DFT results

- cubic rocksalt (B1) AlN with magnesium and hafnium substituting 12.5% and 12.5% of the cations, respectively, zero external stress, random alloy modelled by one Al36Mg6Hf6N48 SQS: PBEsol (remark: the same calculation in r2SCAN+rVV10 missed its lab check) energy relative to the wurtzite phase 135.7 meV per formula unit
- cubic rocksalt (B1) Zn0.67Mg0.33O doped with zirconium on 2.08% of the cation sites, charge-balanced by vacancies on 2.08% of the cation sites, zero external stress, random alloy modelled by one Zn30Mg16ZrO48 SQS: r²SCAN+rVV10 (remark: this method missed its lab check) energy relative to the wurtzite phase -17.4 meV per formula unit
- Ga/La co-substituted AlN in the layered hexagonal phase, kept flat, with cation-site fractions of 8.33% and 8.33%, respectively, zero external stress, random alloy modelled by one Al40Ga4La4N48 SQS: LDA (remark: not checked against measurements) energy relative to the wurtzite phase 261.0 meV per formula unit
- zinc blende ZnS with Cd on 8.33% of the cation sites, stress-free, one quasi-random Zn44Cd4S48 cell: HSE06 on r²SCAN+rVV10 geometries (remark: not checked against measurements) energy relative to the wurtzite phase -2.8 meV per formula unit